Calculated properties

ScCo₂CP (space group Cmcm) by DFT-r2SCAN => interband part of Im ε(ω) at a photon energy of 0.5 eV 47, interband part of Im ε(ω) at a photon energy of 0.75 eV 39, interband part of Im ε(ω) at a photon energy of 1 eV 27, interband part of Im ε(ω) at a photon energy of 1.25 eV 23, interband part of Im ε(ω) at a photon energy of 1.5 eV 21, interband part of Im ε(ω) at a photon energy of 2 eV 21
TaAsPCl13 (space group Cmc21) by r²SCAN+rVV10 => conduction-band effective mass 21.00 mₑ
Hf₂ZnGa intermetallic (space group P4/mmm) by DFT-r2SCAN => reflectance (λ = 450 nm) 48 %, reflectance (λ = 550 nm) 50 %, reflectance (λ = 633 nm) 51 %, reflectance (λ = 650 nm) 51 %
Sc₅IrAu₂ intermetallic (space group Pbam) by DFT-r2SCAN => shortest Sc–Ir bond length 2.54 Å, shortest Sc–Au bond length 2.71 Å